Q: What does rev-vdW-DF2 give for MnGeO2 (P4mm)?
A: The cell volume per atom is 13.6 Å³/atom.

Q: What does PET-MAD-S 1.6 (machine-learned potential) give for Sr6GeN2S (P4/mmm)?
A: The formation energy is -1.00 eV per atom.